hydrogen-terminated silicon (100)-(2×1) with one hydrogen atom at each end of every dimer, band of the Si-C stretch of CH2 bonded to C and Si (mixed with the skeletal bend at Si bonded to C, two Cl and Si; one mode per cell) at the reacting site after the step Si-H* + Si(nPr)Cl3 → Si-Si(nPr)Cl2* + HCl, A_cell = 1.2 nm² by r2SCAN+rVV10 (remark: the product may have lower forms) -> harmonic normal-mode frequency 737 cm-1, harmonic frequency ω of the deuterated analog (D for H) 662 cm-1
4H-SiC, Cr_Si defect, 4H polytype, charge -2, spin 2, on the quasi-cubic site of Si, about C3v symmetry, nucleus: Si with 4 C at 1.83 to 1.92 Å, 3.09 Å from the atom with the most spin, mean of 3 alike by r2SCAN on HSE06 geometries -> Voronoi spin population of the atom 0.034 electrons
Ta(NtBu)(NEt2)3 adsorbed on fluorinated wurtzite ZnO(10-10), with 11.9 F per nm², molecularly adsorbed at 0.50 per nm² by r2SCAN+rVV10 (remark: the surface is metastable, as it has a lower form; a bond of the surface opens) -> E_def(surface) 2.33 eV, ΔE_def of the adsorbate 1.88 eV, interaction energy (E_int) of the distorted fragments, adsorbate and surface -6.76 eV, adsorption energy contribution from nonlocal vdW correlation -1.14 eV
bare (-111)-oriented monoclinic HfO2 surface, ordered monolayer of the phosphonic acid C8H19O3P (R-PO(OH)2 → RPO3H* + H*, R = octyl, H* on a surface anion) by r2SCAN+rVV10 on rev-vdW-DF2 geometries (remark: not checked against measurements; a small difference, which magnifies errors; at one density or more, a proton has passed between the heads, so the equation gives their average form; at one density or more, protons moved, so the layer isn't quite the equation's product) -> reaction energy ΔEr per molecule inserted into the monolayer (from 2.29 to 4.58 molecules/nm², negative if downhill) -2.5 eV
thermal ALD growth of Rh on the Rh(111) surface by alternating pulses of (η5-C5H5)Rh(C2H4)2 and N2O, doses: 10 Pa for 2 s then 100 Pa for 10 s, with 5 s purges by a mean-field microkinetic model on rev-vdW-DF2 (worse than guessing on published processes) (remark: this model missed its lab check; the model has no sink for the precursor's carbon, so any that stays limits growth; no sign that the precursor is stable; the precursor may go on decomposing, so the real window may end far lower; the film may be impure) -> highest temperature of the ALD window, scanned from 50 to 400 °C 400 °C
brookite TiO2 with 4 Al for Ti and 2 O vacancies in 16 formula units, fully optimized lattice, most stable atomic arrangement found by DFT (LDA) (remark: the same calculation in r2SCAN+rVV10 missed its lab check; these methods wrongly put other TiO2 phases below rutile; the brookite cell's phonons weren't tested) -> energy relative to rutile 5.4 meV per formula unit
a-InGaZnO4, O atom (bonded to 1 Ga and 3 Zn at 1.94 to 2.02 Å), no defects, quench #4 by r2SCAN with semicore states (remark: such values missed their lab check; a learned potential made the glass) -> NQCC C_Q for ¹⁷O 1.28 MHz
Rh vacancy defect on the MnP-type RhSi(101) surface terminated by both Rh and Si atoms, most stable rearrangement of the surface atoms found with 1×1 periodicity by DFT-r2SCAN (remark: this method missed its lab check on pure metals' adatoms; a lower path may exist) -> Em (∥ [010]) 1.87 eV, diffusion activation energy Q = E_f + Em along [010], stoichiometric crystal at 300 °C 3.01 eV, migration barrier across [010] 2.74 eV, diffusion activation energy normal to [010], including the defect formation energy, for the stoichiometric crystal at 300 °C 3.88 eV